compound & case & method & remark & Ga 1s binding energy shift without final-state effects, relative to the Ga average in the defect-free film [eV] & Ga 1s binding energy shift in the initial-state approximation, relative to the same atom without the defect [eV] \\
\hline
amorphous InGaZnO$_4$ generated with a cooling rate of 3 K/ps & Ga atom (bonded to 4 O; 3.69 Å from the defect) at an O vacancy (charge 0; the missing O was bonded to 1 In, 1 Ga and 2 Zn; nearest metals Ga at 1.7 Å, Zn at 1.7 Å, In at 2.6 Å, Zn at 2.8 Å and Ga at 3.7 Å) & r²SCAN & not checked against measurements; a learned potential made the glass; with the core hole its sign may differ & 0.26 & 0.04 \\